Relaxed structures from a DFT study of these cases:
- a 2-atom Nb cluster on α-cristobalite SiO2(101) with 4.9 F per nm²
- a single Nb adatom on α-cristobalite SiO2(101) with 4.9 F per nm²
- a 3-atom Nb cluster on α-cristobalite SiO2(101) with 4.9 F per nm²
- a 4-atom Nb cluster on α-cristobalite SiO2(101) with 4.9 F per nm²
- a 5-atom Nb cluster on α-cristobalite SiO2(101) with 4.9 F per nm²
- a 6-atom Nb cluster on α-cristobalite SiO2(101) with 4.9 F per nm²

They can include metastable forms and reference structures, such as a clean host or a free molecule. Learned potentials proposed many of the starting structures, and made any amorphous part.

A slab (F8H8Nb3O56Si32, net moment 1 μB), relaxed in PBEsol with the first 40 atoms held:
107
Lattice="12.8567 0 0 -2.0524 12.6918 0 0 0 26.7" pbc="T T F"
H 7.08 2.814 2
H 3.353 5.987 2
H -0.375 9.16 2
H 8.755 12.333 2
H 1.73 0.184 2.474
H 10.859 3.357 2.474
H 7.132 6.53 2.474
H 3.405 9.703 2.474
O 5.86 1.102 3.332
O 2.133 4.275 3.332
O 11.262 7.448 3.332
O 7.535 10.621 3.332
Si 6.589 2.542 3.355
Si 2.862 5.715 3.355
Si -0.866 8.888 3.355
Si 8.264 12.061 3.355
Si 2.254 0.294 3.843
O 9.267 0.518 3.774
Si 11.383 3.467 3.843
O 5.539 3.691 3.774
Si 7.656 6.64 3.843
O 1.812 6.864 3.774
Si 3.929 9.813 3.843
O 10.941 10.037 3.774
O 0 2.816 3.898
O 9.129 5.989 3.898
O 5.402 9.162 3.898
O 1.675 12.335 3.898
Si 5.232 0.017 4.345
O 2.383 1.84 4.29
Si 1.505 3.19 4.345
O 11.512 5.013 4.29
Si 10.634 6.363 4.345
O 7.785 8.186 4.29
Si 6.907 9.536 4.345
O 4.058 11.359 4.29
O 7.806 2.578 4.414
O 4.078 5.75 4.414
O 0.351 8.923 4.414
O 9.48 12.096 4.414
Si 9.106 1.716 4.854
O 10.412 2.676 4.883
Si 5.382 4.89 4.865
O 6.687 5.851 4.88
Si 1.65 8.064 4.856
O 2.959 9.019 4.882
Si 10.782 11.238 4.857
O -0.768 12.195 4.882
O 5.259 0.64 5.845
O 1.532 3.816 5.844
O 10.658 6.983 5.848
O 6.946 10.171 5.841
O 8.898 1.101 6.339
O 1.418 7.48 6.348
O 5.218 4.302 6.369
O 10.583 10.653 6.356
Si 0.97 3.572 7.344
O 5.597 8.511 7.338
Si 6.371 9.931 7.336
Si 4.709 0.409 7.352
O 0.201 2.146 7.362
O 9.342 5.33 7.408
Si 10.116 6.752 7.355
O 1.893 11.672 7.394
O 3.676 1.596 7.735
O -0.07 4.752 7.734
O 9.078 7.934 7.747
O 5.345 11.118 7.73
Si 9.52 1.274 7.829
Si 2.047 7.644 7.838
O 10.985 0.588 7.914
Si 5.794 4.504 7.883
O 3.51 6.952 7.872
O -0.2 10.14 7.941
Si -1.66 10.832 7.851
O 7.261 3.819 8.023
O 9.701 2.843 8.191
O 5.95 6.082 8.231
Si 4.998 7.384 8.332
O 2.222 9.201 8.252
O -1.489 12.39 8.259
O 5.925 0.47 8.419
Si 12.482 1.009 8.355
O 2.174 3.62 8.423
Si 8.794 4.16 8.37
O 11.328 6.808 8.425
O 7.578 9.967 8.422
Si 1.31 10.528 8.374
Si 3.494 2.779 8.831
Si -0.225 5.937 8.83
Si 8.902 9.136 8.814
Si 5.175 12.297 8.83
O 8.533 0.556 8.885
O 4.777 3.758 8.893
O 1.075 6.89 8.886
O 10.196 10.092 8.886
F 12.498 1.552 9.837
F 4.935 8.009 9.792
F 8.999 4.605 9.895
F 1.344 11.047 9.864
F 3.288 2.163 10.264
F -0.443 5.33 10.266
F 8.714 8.542 10.283
F 4.965 11.685 10.263
Nb 7.996 6.305 11.412
Nb 5.79 5.965 11.704
Nb 7.051 5.998 13.606

A slab (F8H8Nb3O56Si32, net moment 1 μB), relaxed in rev-vdW-DF2 with the first 40 atoms held:
107
Lattice="12.8567 0 0 -2.0524 12.6918 0 0 0 26.7" pbc="T T F"
H 7.08 2.814 2
H 3.353 5.987 2
H -0.375 9.16 2
H 8.755 12.333 2
H 1.73 0.184 2.474
H 10.859 3.357 2.474
H 7.132 6.53 2.474
H 3.405 9.703 2.474
O 5.86 1.102 3.332
O 2.133 4.275 3.332
O 11.262 7.448 3.332
O 7.535 10.621 3.332
Si 6.589 2.542 3.355
Si 2.862 5.715 3.355
Si -0.866 8.888 3.355
Si 8.264 12.061 3.355
Si 2.254 0.294 3.843
O 9.267 0.518 3.774
Si 11.383 3.467 3.843
O 5.539 3.691 3.774
Si 7.656 6.64 3.843
O 1.812 6.864 3.774
Si 3.929 9.813 3.843
O 10.941 10.037 3.774
O 0 2.816 3.898
O 9.129 5.989 3.898
O 5.402 9.162 3.898
O 1.675 12.335 3.898
Si 5.232 0.017 4.345
O 2.383 1.84 4.29
Si 1.505 3.19 4.345
O 11.512 5.013 4.29
Si 10.634 6.363 4.345
O 7.785 8.186 4.29
Si 6.907 9.536 4.345
O 4.058 11.359 4.29
O 7.806 2.578 4.414
O 4.078 5.75 4.414
O 0.351 8.923 4.414
O 9.48 12.096 4.414
Si 9.104 1.714 4.862
O 10.415 2.675 4.893
Si 5.379 4.887 4.869
O 6.688 5.849 4.891
Si 1.648 8.061 4.864
O 2.961 9.018 4.892
Si 10.779 11.234 4.864
O -0.767 12.194 4.892
O 5.258 0.651 5.845
O 1.532 3.824 5.846
O 10.669 7.002 5.843
O 6.942 10.18 5.843
O 8.887 1.101 6.35
O 5.191 4.283 6.365
O 1.412 7.46 6.353
O 10.568 10.63 6.357
Si 4.69 0.379 7.342
O 0.221 2.098 7.332
Si 0.962 3.547 7.34
O 9.364 5.268 7.318
Si 10.101 6.72 7.334
O 5.61 8.451 7.291
Si 6.353 9.895 7.329
O 1.895 11.624 7.341
O 3.63 1.54 7.745
O -0.103 4.705 7.744
O 9.03 7.872 7.743
O 5.298 11.057 7.738
Si 9.513 1.241 7.846
Si 2.045 7.606 7.847
O 10.984 0.558 7.91
Si 5.787 4.455 7.876
O 3.513 6.915 7.882
O -0.203 10.092 7.933
Si -1.67 10.781 7.857
O 7.263 3.776 7.978
Si 12.49 0.977 8.343
O 9.694 2.806 8.251
Si 8.794 4.142 8.331
O 5.948 6.026 8.26
Si 5.013 7.345 8.317
O 2.225 9.165 8.271
Si 1.311 10.498 8.35
O -1.496 12.341 8.279
O 5.901 0.435 8.423
O 2.167 3.602 8.426
O 11.299 6.772 8.428
O 7.556 9.931 8.425
Si 3.475 2.736 8.838
Si -0.251 5.901 8.838
Si 8.872 9.079 8.818
Si 5.147 12.249 8.836
O 8.522 0.49 8.881
O 4.784 3.685 8.885
O 1.062 6.844 8.884
O 10.183 10.021 8.88
F 12.509 1.555 9.818
F 8.944 4.714 9.82
F 5.003 7.985 9.77
F 1.345 11.069 9.827
F 3.26 2.127 10.279
F -0.473 5.295 10.279
F 8.667 8.467 10.275
F 4.931 11.64 10.275
Nb 7.811 6.144 11.686
Nb 5.631 5.692 12.081
Nb 7.017 5.604 13.917

A slab (F8H8Nb4O56Si32), relaxed in r2SCAN+rVV10 with the first 40 atoms held:
108
Lattice="12.8567 0 0 -2.0524 12.6918 0 0 0 26.7" pbc="T T F"
H 7.08 2.814 2
H 3.353 5.987 2
H -0.375 9.16 2
H 8.755 12.333 2
H 1.73 0.184 2.474
H 10.859 3.357 2.474
H 7.132 6.53 2.474
H 3.405 9.703 2.474
O 5.86 1.102 3.332
O 2.133 4.275 3.332
O 11.262 7.448 3.332
O 7.535 10.621 3.332
Si 6.589 2.542 3.355
Si 2.862 5.715 3.355
Si -0.866 8.888 3.355
Si 8.264 12.061 3.355
Si 2.254 0.294 3.843
O 9.267 0.518 3.774
Si 11.383 3.467 3.843
O 5.539 3.691 3.774
Si 7.656 6.64 3.843
O 1.812 6.864 3.774
Si 3.929 9.813 3.843
O 10.941 10.037 3.774
O 0 2.816 3.898
O 9.129 5.989 3.898
O 5.402 9.162 3.898
O 1.675 12.335 3.898
Si 5.232 0.017 4.345
O 2.383 1.84 4.29
Si 1.505 3.19 4.345
O 11.512 5.013 4.29
Si 10.634 6.363 4.345
O 7.785 8.186 4.29
Si 6.907 9.536 4.345
O 4.058 11.359 4.29
O 7.806 2.578 4.414
O 4.078 5.75 4.414
O 0.351 8.923 4.414
O 9.48 12.096 4.414
Si 9.1 1.714 4.844
Si 5.377 4.894 4.837
Si 1.651 8.066 4.85
Si 10.776 11.239 4.843
O 10.404 2.675 4.867
O 6.684 5.845 4.867
O 2.954 9.02 4.866
O -0.777 12.194 4.866
O 5.25 0.673 5.809
O 1.573 3.811 5.845
O 10.661 6.963 5.846
O 6.941 10.182 5.826
O 8.895 1.095 6.319
O 5.171 4.311 6.326
O 1.476 7.481 6.345
O 10.565 10.644 6.327
Si 4.854 0.398 7.347
O 0.312 2.094 7.327
Si 1.053 3.523 7.345
Si 10.195 6.737 7.37
O 5.784 8.513 7.428
Si 6.479 9.976 7.364
O 2.055 11.66 7.43
O 9.461 5.306 7.503
O -0.087 10.162 7.685
O 11.051 0.587 7.767
Si 9.567 1.23 7.775
O 3.769 1.531 7.779
O 7.306 3.798 7.786
Si 5.84 4.481 7.783
O 0.006 4.673 7.776
O 3.628 7.017 7.829
Si 2.135 7.635 7.818
O 9.152 7.882 7.795
Si -1.567 10.783 7.767
O 5.467 11.113 7.829
O 9.733 2.802 8.163
O 6.019 6.028 8.206
O -1.449 12.334 8.212
O 6.155 0.564 8.255
Si 12.536 0.951 8.261
Si 8.797 4.091 8.293
Si 5.123 7.364 8.32
O 2.227 9.168 8.295
O 7.779 10.033 8.33
Si 1.363 10.525 8.325
O 2.254 3.535 8.435
O 11.47 6.808 8.357
Si 3.611 2.749 8.802
O 4.866 3.747 8.833
Si -0.124 5.912 8.801
O 1.216 6.792 8.845
Si 9.021 9.137 8.8
O 10.383 9.991 8.843
O 8.677 0.498 8.893
Si 5.155 12.221 9.024
F 12.48 1.482 9.747
F 3.615 11.178 9.672
F 5.098 7.818 9.83
F 1.05 11.007 9.793
F 8.697 4.452 9.856
F -0.389 5.362 10.248
F 3.535 2.17 10.286
F 8.756 8.604 10.255
Nb 8.497 0.843 11.163
Nb 4.629 11.852 11.45
Nb 7.684 2.878 11.602
Nb 5.932 1.36 11.688

A slab (F8H8Nb4O56Si32), relaxed in r2SCAN+rVV10 with the first 40 atoms held:
108
Lattice="12.8567 0 0 -2.0524 12.6918 0 0 0 26.7" pbc="T T F"
H 7.08 2.814 2
H 3.353 5.987 2
H -0.375 9.16 2
H 8.755 12.333 2
H 1.73 0.184 2.474
H 10.859 3.357 2.474
H 7.132 6.53 2.474
H 3.405 9.703 2.474
O 5.86 1.102 3.332
O 2.133 4.275 3.332
O 11.262 7.448 3.332
O 7.535 10.621 3.332
Si 6.589 2.542 3.355
Si 2.862 5.715 3.355
Si -0.866 8.888 3.355
Si 8.264 12.061 3.355
Si 2.254 0.294 3.843
O 9.267 0.518 3.774
Si 11.383 3.467 3.843
O 5.539 3.691 3.774
Si 7.656 6.64 3.843
O 1.812 6.864 3.774
Si 3.929 9.813 3.843
O 10.941 10.037 3.774
O 0 2.816 3.898
O 9.129 5.989 3.898
O 5.402 9.162 3.898
O 1.675 12.335 3.898
Si 5.232 0.017 4.345
O 2.383 1.84 4.29
Si 1.505 3.19 4.345
O 11.512 5.013 4.29
Si 10.634 6.363 4.345
O 7.785 8.186 4.29
Si 6.907 9.536 4.345
O 4.058 11.359 4.29
O 7.806 2.578 4.414
O 4.078 5.75 4.414
O 0.351 8.923 4.414
O 9.48 12.096 4.414
Si 9.104 1.722 4.846
Si 5.372 4.896 4.838
Si 10.776 11.238 4.844
O 10.408 2.677 4.867
O 6.688 5.833 4.864
Si 1.656 8.057 4.853
O 2.945 9.031 4.862
O -0.775 12.191 4.867
O 5.265 0.666 5.828
O 1.536 3.819 5.833
O 10.677 7.009 5.828
O 6.928 10.146 5.84
O 5.118 4.285 6.306
O 1.529 7.396 6.319
O 10.551 10.661 6.336
O 8.91 1.171 6.353
Si 4.696 0.383 7.309
O 0.206 2.139 7.32
Si 0.97 3.563 7.317
O 9.357 5.311 7.285
Si 10.118 6.745 7.311
Si 6.392 9.891 7.348
O 1.887 11.652 7.274
O 5.727 8.444 7.456
O 3.638 1.529 7.73
O -0.066 4.73 7.723
O 9.071 7.896 7.735
O 5.375 11.095 7.72
O 7.22 3.755 7.789
Si 5.748 4.471 7.775
Si 2.142 7.603 7.814
Si -1.679 10.827 7.817
Si 9.484 1.322 7.856
O -0.216 10.173 7.867
O 10.955 0.673 7.957
O 3.608 6.995 8.019
O 2.163 9.186 8.114
Si 8.697 4.189 8.216
O 5.984 6.001 8.19
O -1.553 12.38 8.239
Si 12.478 1.029 8.327
O 9.621 2.885 8.299
Si 1.306 10.515 8.251
O 5.89 0.406 8.392
O 2.173 3.585 8.394
O 11.316 6.764 8.389
O 7.65 10.021 8.377
Si 5.064 7.523 8.682
Si 3.486 2.742 8.78
O 4.796 3.673 8.812
Si -0.206 5.942 8.781
O 1.092 6.879 8.823
Si 8.913 9.123 8.775
Si 5.16 12.268 8.796
O 8.483 0.568 8.859
O 10.232 10.034 8.854
F 4.349 8.921 9.512
F 8.587 4.886 9.675
F 1.378 11.049 9.732
F 12.562 1.596 9.793
F 3.308 2.186 10.241
F -0.419 5.357 10.225
F 8.712 8.497 10.217
F 4.966 11.699 10.245
Nb 6.716 6.368 10.301
Nb 4.331 7.487 11.289
Nb 5.223 5.139 11.778
Nb 6.172 7.236 12.722

A slab (F8H8Nb4O56Si32), relaxed in r2SCAN+rVV10 with the first 40 atoms held:
108
Lattice="12.8567 0 0 -2.0524 12.6918 0 0 0 26.7" pbc="T T F"
H 7.08 2.814 2
H 3.353 5.987 2
H -0.375 9.16 2
H 8.755 12.333 2
H 1.73 0.184 2.474
H 10.859 3.357 2.474
H 7.132 6.53 2.474
H 3.405 9.703 2.474
O 5.86 1.102 3.332
O 2.133 4.275 3.332
O 11.262 7.448 3.332
O 7.535 10.621 3.332
Si 6.589 2.542 3.355
Si 2.862 5.715 3.355
Si -0.866 8.888 3.355
Si 8.264 12.061 3.355
Si 2.254 0.294 3.843
O 9.267 0.518 3.774
Si 11.383 3.467 3.843
O 5.539 3.691 3.774
Si 7.656 6.64 3.843
O 1.812 6.864 3.774
Si 3.929 9.813 3.843
O 10.941 10.037 3.774
O 0 2.816 3.898
O 9.129 5.989 3.898
O 5.402 9.162 3.898
O 1.675 12.335 3.898
Si 5.232 0.017 4.345
O 2.383 1.84 4.29
Si 1.505 3.19 4.345
O 11.512 5.013 4.29
Si 10.634 6.363 4.345
O 7.785 8.186 4.29
Si 6.907 9.536 4.345
O 4.058 11.359 4.29
O 7.806 2.578 4.414
O 4.078 5.75 4.414
O 0.351 8.923 4.414
O 9.48 12.096 4.414
Si 9.103 1.721 4.845
Si 5.371 4.893 4.837
Si 10.777 11.24 4.839
O 10.407 2.678 4.868
O 6.688 5.831 4.865
Si 1.656 8.057 4.855
O 2.946 9.03 4.863
O -0.774 12.192 4.867
O 5.278 0.672 5.824
O 1.548 3.83 5.828
O 10.643 6.998 5.84
O 6.945 10.135 5.845
O 8.912 1.153 6.345
O 5.109 4.257 6.292
O 1.524 7.412 6.329
O 10.552 10.662 6.329
O 1.92 11.633 7.248
Si 4.713 0.372 7.304
O 0.193 2.158 7.29
Si 0.984 3.567 7.312
Si 10.13 6.756 7.347
O 9.36 5.328 7.372
Si 6.418 9.862 7.354
O 5.81 8.389 7.459
O 3.647 1.505 7.734
O -0.045 4.737 7.724
O 5.382 11.057 7.711
Si 9.496 1.296 7.844
O 7.221 3.754 7.771
Si 5.736 4.442 7.761
Si 2.148 7.609 7.823
O 9.109 7.914 7.823
O -0.199 10.182 7.835
Si -1.651 10.858 7.792
O 10.972 0.656 7.94
O 3.618 7.009 8.002
Si 8.693 4.162 8.238
O 5.941 5.971 8.181
O 2.163 9.185 8.151
Si 1.317 10.522 8.242
O -1.506 12.414 8.19
Si 12.492 1.04 8.299
O 9.622 2.86 8.283
O 5.911 0.382 8.385
O 2.184 3.563 8.39
O 11.359 6.783 8.388
O 7.665 10.033 8.395
Si 5.091 7.465 8.654
O 8.505 0.53 8.847
Si 3.494 2.716 8.79
O 4.809 3.638 8.809
Si -0.182 5.941 8.789
O 1.123 6.864 8.839
Si 8.953 9.182 8.81
Si 5.176 12.236 8.784
O 10.26 10.105 8.853
F 4.422 8.993 9.412
F 8.554 4.763 9.738
F 1.369 11.09 9.713
F 12.574 1.599 9.768
F 3.295 2.142 10.237
F -0.415 5.349 10.226
F 4.985 11.669 10.237
F 8.816 8.678 10.315
Nb 6.754 6.247 10.375
Nb 4.815 7.941 11.301
Nb 7.031 7.937 12.253
Nb 5.69 5.851 12.52

A slab (F8H8Nb4O56Si32), relaxed in r2SCAN+rVV10 with the first 40 atoms held:
108
Lattice="12.8567 0 0 -2.0524 12.6918 0 0 0 26.7" pbc="T T F"
H 7.08 2.814 2
H 3.353 5.987 2
H -0.375 9.16 2
H 8.755 12.333 2
H 1.73 0.184 2.474
H 10.859 3.357 2.474
H 7.132 6.53 2.474
H 3.405 9.703 2.474
O 5.86 1.102 3.332
O 2.133 4.275 3.332
O 11.262 7.448 3.332
O 7.535 10.621 3.332
Si 6.589 2.542 3.355
Si 2.862 5.715 3.355
Si -0.866 8.888 3.355
Si 8.264 12.061 3.355
Si 2.254 0.294 3.843
O 9.267 0.518 3.774
Si 11.383 3.467 3.843
O 5.539 3.691 3.774
Si 7.656 6.64 3.843
O 1.812 6.864 3.774
Si 3.929 9.813 3.843
O 10.941 10.037 3.774
O 0 2.816 3.898
O 9.129 5.989 3.898
O 5.402 9.162 3.898
O 1.675 12.335 3.898
Si 5.232 0.017 4.345
O 2.383 1.84 4.29
Si 1.505 3.19 4.345
O 11.512 5.013 4.29
Si 10.634 6.363 4.345
O 7.785 8.186 4.29
Si 6.907 9.536 4.345
O 4.058 11.359 4.29
O 7.806 2.578 4.414
O 4.078 5.75 4.414
O 0.351 8.923 4.414
O 9.48 12.096 4.414
Si 9.105 1.719 4.844
Si 5.369 4.893 4.838
Si 10.783 11.242 4.838
O 10.405 2.677 4.871
O 6.681 5.84 4.869
Si 1.648 8.057 4.858
O 2.952 9.019 4.862
O -0.773 12.197 4.867
O 5.287 0.669 5.824
O 1.472 3.869 5.805
O 10.694 6.949 5.847
O 6.96 10.14 5.851
O 8.924 1.112 6.331
O 5.113 4.294 6.312
O 1.459 7.465 6.342
O 10.601 10.662 6.334
Si 4.765 0.349 7.316
Si 1.021 3.65 7.342
O 5.701 8.383 7.318
Si 6.415 9.826 7.338
O 1.995 11.599 7.27
O 0.297 2.192 7.4
Si 10.25 6.712 7.377
O 9.463 5.298 7.489
O 7.302 3.775 7.632
O 9.165 7.884 7.722
Si 9.555 1.242 7.813
O 3.699 1.453 7.787
Si 5.815 4.402 7.757
Si 2.065 7.609 7.842
Si -1.596 10.847 7.797
O 5.367 10.966 7.78
O 11.049 0.638 7.868
O 0.015 4.787 7.851
O 3.545 6.933 7.872
O -0.141 10.165 7.87
O 2.378 3.645 8.213
O 5.95 5.939 8.239
O 2.283 9.18 8.195
O -1.454 12.399 8.216
Si 12.547 1.033 8.315
O 9.651 2.792 8.27
Si 8.741 4.108 8.262
Si 5.051 7.276 8.298
Si 1.384 10.5 8.274
O 6.001 0.385 8.357
O 11.448 6.835 8.432
O 7.628 9.865 8.423
Si 9.001 9.106 8.741
O 8.609 0.421 8.824
Si 3.563 2.732 8.762
O 4.948 3.56 8.82
O 10.26 10.095 8.822
Si 5.226 12.207 8.801
O 1.099 6.961 8.917
Si -0.082 5.833 9.164
F 1.424 11.088 9.735
F 12.535 1.524 9.822
F 8.417 4.506 9.782
F 5.115 7.843 9.767
F 3.244 2.238 10.218
F 1.053 4.813 10.162
F 8.975 8.484 10.225
F 5.003 11.67 10.257
Nb 10.879 6.909 10.752
Nb 12.079 4.507 11.333
Nb 9.621 5.157 11.829
Nb 11.608 6.095 13.072

A slab (F8H8Nb4O56Si32, net moment 2 μB), relaxed in r2SCAN+rVV10 with the first 40 atoms held:
108
Lattice="12.8567 0 0 -2.0524 12.6918 0 0 0 26.7" pbc="T T F"
H 7.08 2.814 2
H 3.353 5.987 2
H -0.375 9.16 2
H 8.755 12.333 2
H 1.73 0.184 2.474
H 10.859 3.357 2.474
H 7.132 6.53 2.474
H 3.405 9.703 2.474
O 5.86 1.102 3.332
O 2.133 4.275 3.332
O 11.262 7.448 3.332
O 7.535 10.621 3.332
Si 6.589 2.542 3.355
Si 2.862 5.715 3.355
Si -0.866 8.888 3.355
Si 8.264 12.061 3.355
Si 2.254 0.294 3.843
O 9.267 0.518 3.774
Si 11.383 3.467 3.843
O 5.539 3.691 3.774
Si 7.656 6.64 3.843
O 1.812 6.864 3.774
Si 3.929 9.813 3.843
O 10.941 10.037 3.774
O 0 2.816 3.898
O 9.129 5.989 3.898
O 5.402 9.162 3.898
O 1.675 12.335 3.898
Si 5.232 0.017 4.345
O 2.383 1.84 4.29
Si 1.505 3.19 4.345
O 11.512 5.013 4.29
Si 10.634 6.363 4.345
O 7.785 8.186 4.29
Si 6.907 9.536 4.345
O 4.058 11.359 4.29
O 7.806 2.578 4.414
O 4.078 5.75 4.414
O 0.351 8.923 4.414
O 9.48 12.096 4.414
Si 9.103 1.723 4.835
Si 1.65 8.064 4.843
Si 10.779 11.239 4.845
O 10.407 2.675 4.867
Si 5.372 4.887 4.855
O 6.678 5.845 4.864
O 2.952 9.023 4.867
O -0.772 12.19 4.867
O 1.538 3.854 5.809
O 10.676 6.998 5.832
O 6.948 10.175 5.832
O 5.261 0.594 5.853
O 8.886 1.134 6.319
O 5.173 4.296 6.341
O 1.462 7.473 6.334
O 10.583 10.647 6.333
Si 1.093 3.633 7.344
O 9.402 5.302 7.345
Si 10.144 6.734 7.33
O 5.685 8.462 7.334
Si 6.428 9.889 7.328
Si 4.763 0.485 7.385
O 0.347 2.198 7.414
O 1.962 11.752 7.596
O 11.093 0.679 7.688
Si 9.616 1.302 7.75
O 3.806 1.704 7.722
O 0.007 4.776 7.728
O 9.096 7.891 7.739
O 7.288 3.786 7.841
Si 5.803 4.438 7.824
Si 2.096 7.647 7.81
Si -1.647 10.824 7.812
O 5.377 11.039 7.77
O 3.563 6.986 7.882
O -0.163 10.176 7.856
O 9.707 2.846 8.206
O 5.979 6.007 8.211
O 2.256 9.216 8.185
O -1.504 12.367 8.241
Si 12.551 1.038 8.303
O 2.36 3.792 8.31
Si 8.784 4.159 8.293
Si 5.076 7.328 8.303
O 6.076 0.515 8.359
O 11.359 6.796 8.389
O 7.647 9.952 8.382
Si 1.324 10.508 8.355
Si 5.307 12.318 8.733
O 8.713 0.472 8.802
Si -0.179 5.962 8.797
Si 8.948 9.097 8.798
O 10.256 10.03 8.842
O 4.871 3.715 8.918
O 1.103 6.937 8.859
Si 3.405 2.699 8.995
F 2.003 1.629 9.459
F 12.296 1.492 9.791
F 8.784 4.684 9.778
F 5.112 7.878 9.78
F 1.243 10.794 9.935
F -0.386 5.372 10.237
F 8.73 8.519 10.239
F 5.064 11.851 10.241
Nb 4.86 3.13 11.114
Nb 5.427 0.802 11.27
Nb 2.902 1.725 11.432
Nb 1.646 12.213 11.883

A slab (F8H8Nb4O56Si32), relaxed in r2SCAN+rVV10 with the first 40 atoms held:
108
Lattice="12.8567 0 0 -2.0524 12.6918 0 0 0 26.7" pbc="T T F"
H 7.08 2.814 2
H 3.353 5.987 2
H -0.375 9.16 2
H 8.755 12.333 2
H 1.73 0.184 2.474
H 10.859 3.357 2.474
H 7.132 6.53 2.474
H 3.405 9.703 2.474
O 5.86 1.102 3.332
O 2.133 4.275 3.332
O 11.262 7.448 3.332
O 7.535 10.621 3.332
Si 6.589 2.542 3.355
Si 2.862 5.715 3.355
Si -0.866 8.888 3.355
Si 8.264 12.061 3.355
Si 2.254 0.294 3.843
O 9.267 0.518 3.774
Si 11.383 3.467 3.843
O 5.539 3.691 3.774
Si 7.656 6.64 3.843
O 1.812 6.864 3.774
Si 3.929 9.813 3.843
O 10.941 10.037 3.774
O 0 2.816 3.898
O 9.129 5.989 3.898
O 5.402 9.162 3.898
O 1.675 12.335 3.898
Si 5.232 0.017 4.345
O 2.383 1.84 4.29
Si 1.505 3.19 4.345
O 11.512 5.013 4.29
Si 10.634 6.363 4.345
O 7.785 8.186 4.29
Si 6.907 9.536 4.345
O 4.058 11.359 4.29
O 7.806 2.578 4.414
O 4.078 5.75 4.414
O 0.351 8.923 4.414
O 9.48 12.096 4.414
Si 9.101 1.721 4.84
Si 1.651 8.066 4.846
Si 10.779 11.239 4.844
O 10.407 2.672 4.867
Si 5.371 4.886 4.855
O 6.678 5.844 4.864
O 2.954 9.023 4.867
O -0.772 12.189 4.868
O 5.286 0.644 5.819
O 1.547 3.823 5.828
O 10.669 6.989 5.836
O 6.94 10.174 5.834
O 8.876 1.133 6.325
O 5.154 4.298 6.34
O 1.46 7.512 6.35
O 10.582 10.639 6.33
Si 4.764 0.489 7.331
O 9.392 5.267 7.329
Si 10.128 6.703 7.327
O 5.684 8.439 7.316
Si 6.418 9.873 7.327
O 0.311 2.172 7.412
Si 1.077 3.598 7.359
O 1.957 11.742 7.455
O 11.052 0.664 7.728
O 3.8 1.698 7.676
O 0.009 4.765 7.724
O 9.069 7.849 7.742
Si 9.574 1.282 7.775
O 7.255 3.78 7.842
Si 5.766 4.425 7.83
Si 2.071 7.677 7.837
Si -1.67 10.808 7.818
O 5.357 11.001 7.789
O 3.539 7.017 7.915
O -0.173 10.192 7.882
O 9.659 2.823 8.245
O 5.942 5.993 8.227
O 6.064 0.49 8.303
Si 12.517 1.026 8.322
Si 8.751 4.149 8.293
Si 5.066 7.331 8.306
O 2.222 9.24 8.257
Si 1.321 10.564 8.321
O -1.554 12.345 8.266
O 2.306 3.714 8.382
O 11.338 6.765 8.391
O 7.639 9.927 8.38
Si 5.258 12.287 8.745
O 8.667 0.442 8.82
Si -0.191 5.944 8.797
Si 8.932 9.061 8.795
O 10.247 9.984 8.833
O 4.832 3.708 8.922
O 1.076 6.939 8.862
Si 3.369 2.606 9.014
F 2.057 1.463 9.433
F 12.293 1.5 9.806
F 8.745 4.707 9.767
F 5.131 7.895 9.778
F 1.289 11.069 9.854
F -0.392 5.354 10.236
F 8.713 8.492 10.24
F 4.986 11.81 10.246
Nb 3.59 0.675 10.908
Nb 4.771 3.158 11.111
Nb 5.986 1.107 11.651
Nb 4.003 1.587 13.076
